Computed values

At the GFN1-xTB (tight binding) level, SiGeC3 [#8] (remark: doubtful: the cell and its end members may not have kept one structure) shows an energy of mixing from Si2C3 and Ge2C3 in the C2/m structure of -22.04 meV/atom.

At the vdW-DF3-opt2 level, ordered Si0.5Ge1.5C3 [#8] (remark: doubtful: it includes the strain energy of another functional's geometry) shows an energy of mixing from Si2C3 and Ge2C3 in the C2/m structure of 4.474 meV/atom.

According to vdW-DF3-opt2, ordered Si1.5Ge0.5C3 [#8] (remark: doubtful: it includes the strain energy of another functional's geometry) has an energy of mixing from Si2C3 and Ge2C3 in the C2/m structure of 2.243 meV/atom.